Simulation summary

| crystal | space group | system | measured | theory | remark | result |
|---|---|---|---|---|---|---|
| YCuMg2W4O16 | P2/c | - | - | hybrid DFT (HSE06) | - | magnetization M 0.00 μ_B/atom |
| Ag33Rb4 | P-3, no. 147 | - | - | r2SCAN+rVV10 | - | magnetization M 0.00 μ_B/atom |
| CrAlZnS4 | P3m1, no. 156 | (11-20) face | - | the study of adsorption in HSE06+D4 (starting from r2SCAN's structures) | - | CO adsorption energy (HSE06+D4) -1.19 eV |
| TiHfTe | P4/nmm, no. 129 | - | - | r2SCAN+D4 | the magnetic order is undecided | largest site-resolved magnetic moment 0.29 μ_B; μ_0M_s 0.00 T; magnitude of the spin polarization at the Fermi level 0.00 %; energy by which FM order is favored over the best competing order -3 meV per magnetic atom |
| ErB3C3 | P-62m, no. 189 | - | - | r2SCANh | - | density ρ 5.03 g cm⁻³; formation energy ΔEcp relative to the most competing phases 55 meV atom⁻¹ |
| Ga4Sb3S4 | C2, no. 5 | spin polarization neglected | - | r2SCAN+D4 | - | average volume per atom 27.2 Å³/atom |
| Zr2Sm2O5SeS | I4mm, no. 107 | N_{O} defect | - | the study of a defect in DD-RSH-CAM (with r2SCAN's lattice and size correction) | 4f levels left out | donor level below the CBM (DD-RSH-CAM) 3.10 eV; EA − E_VBM of the defect (DD-RSH-CAM) 0.46 eV; DD-RSH-CAM energy separation between the deepest defect level and the nearer of the VBM and CBM 0.46 eV |
| HfPdO4 | P2/c, no. 13 | - | - | DFT (r2SCAN) | - | average volume per atom 11.4 Å³/atom |
| Bi5Y4Ca | I4/m, no. 87 | - | - | DFT (r2SCAN) | - | magnetization M 0.00 μ_B/atom |
| KTiO2 | R-3m | - | - | DFT (r2SCAN) | - | theoretical band gap 0.00 eV |
| KYMgGe2Se6 | P312 | - | - | r2SCAN+rVV10 | - | average volume per atom 30.4 Å³/atom |
| NaCl-type AgF | - | (100) face | - | DFT (r2SCAN) | - | ΔE_ads of undissociated H2 at the r²SCAN level -0.08 eV |
| SnZr7O16 | P-1, no. 2 | (110) face | - | DFT (r2SCAN) | - | γ_surf 1.31 J/m^2 |
| Ti3WSi4As4 | P4mm | - | - | DFT (r2SCAN) | - | density ρ 6.61 g cm⁻³; formation energy ΔEcp relative to the most competing phases 69 meV atom⁻¹; E_coh 4.91 eV atom⁻¹; electronic density of states at the Fermi level N(EF) 0.33 per eV per atom |
| CoMnSc | Cmcm, no. 63 | - | - | DFT (r2SCAN) | - | largest site-resolved magnetic moment 3.18 μ_B; μ_0M_s 0.97 T; magnitude of the spin polarization at the Fermi level 17 %; energy by which FM order is favored over the best competing order 61 meV per magnetic atom |
| CuB24N24 | P-31m, no. 162 | - | - | r2SCAN+D4 | - | theoretical band gap 1.04 eV |
| TiO2 | Pbcn, no. 60 | - | TiO2 (phase not stated): band gap 3.2 eV (pure) | DFT (r2SCAN) | - | theoretical band gap 2.43 eV |
| MgSr2H2S2 | I4/mmm, no. 139 | - | - | hybrid DFT (HSE06) | - | average volume per atom 19.1 Å³/atom |
| Nb9Ta3Cu13O36 | P1, no. 1 | - | - | DFT (r2SCAN) | - | K0 68 GPa |
| FeNiIn | F-43m | - | - | DFT (r2SCAN) | - | K0 116 GPa |
| Nb2AgSe4 | Pnnm, no. 58 | - | - | DFT (r2SCAN) | - | formation enthalpy -0.83 eV atom⁻¹ |
| CoFeAs | F-43m, no. 216 | compare: mixture | - | RPBE | - | RPBE equilibrium volume 14.48 Å³/atom; E_form (GGA-RPBE) -0.084 eV atom⁻¹; largest atomic magnetic moment calculated with the RPBE functional 2.92 μ_B |
| Zr25O30SeS19 | C2, no. 5 | - | - | hybrid DFT (HSE06) | - | formation enthalpy -2.76 eV atom⁻¹ |
| Al2In4S9 | P21, no. 4 | - | - | r2SCAN+rVV10 | - | formation enthalpy -0.92 eV atom⁻¹ |
| AcCuSb2 | P4/nmm | - | - | r2SCAN+rVV10 | - | theoretical band gap 0.00 eV |
| TlPdTb | P-62m, no. 189 | (30-32) face | - | DFT (r2SCAN) | - | γ_surf 1.06 J/m^2 |
| Fe2Be | I4/mcm | - | - | DFT (r2SCAN) | - | formation enthalpy -0.06 eV atom⁻¹ |
| Ir15Os4Mo5 | P-3m1, no. 164 | (0001) face | - | RPBE | - | oxygen adsorption energy calculated with the RPBE functional -0.18 eV; nitrogen adsorption energy calculated with the RPBE functional -0.25 eV; RPBE adsorption energy difference E_ads(N) − E_ads(O) -0.06 eV |
| Hf3C2N | P-3m1, no. 164 | (10-12) face | - | RPBE | - | hydrogen adsorption energy calculated with the RPBE functional 0.03 eV |
| SnMg4As4 | Cmcm, no. 63 | - | - | r2SCAN+rVV10 | - | average volume per atom 25.0 Å³/atom |
| LiZnSnSbO6 | Pnn2 | (100) surface | - | r2SCAN+rVV10 | a learned potential puts a cut that couldn't be used 0.35 J/m² lower | VBM depth below vacuum (semi-local functional) 8.09 eV; depth of the conduction band minimum below the vacuum level in semilocal DFT 5.36 eV |
| BiTeS | C2/m, no. 12 | - | - | r2SCAN+rVV10 | - | formation enthalpy -0.28 eV atom⁻¹ |